DFT results

Compound & System & Functional & Remark & Average of the three principal values of the ¹⁹⁵Pt hyperfine tensor [MHz] \\
\hline
Si & substitutional Pt atom paired with a substitutional Zn atom (PtSi–ZnSi), charge -1, spin 1/2, about Cs symmetry, nucleus: Pt with 3 Si at 2.32 to 2.34 Å and 1 Zn at 2.54 Å, part of the defect and with the most spin & HSE06 & transition-metal guests' couplings missed their lab check; sensitive to the k-mesh; much of the isotropic part may be the PAW potential's error; rough, as it's sensitive to the k-mesh; the orbital term is left out, and may be large & -335 \\